Calculated properties

LAK on r2SCAN geometries predicts that an O atom (neighbours Ga at 1.82 Å (which has 3 O), Zn at 1.89 Å (5 O), Zn at 1.93 Å (4 O); 2.41 Å from the defect) at an O vacancy (charge +1; the missing O was bonded to 1 In, 2 Ga and 1 Zn; nearest metals Ga at 1.8 Å, In at 1.9 Å, Ga at 2.1 Å, Zn at 2.5 Å and Zn at 3.5 Å) in In-Ga-Zn oxide (amorphous, 1:2:1 metal atomic ratio) (remark: a learned potential made the glass; this form is never the stable one in HSE06) has a s contribution to the local spin moment in the PAW sphere of 0.004 electrons and a spin-up minus spin-down p occupancy of the atom's PAW sphere of 0.055 electrons.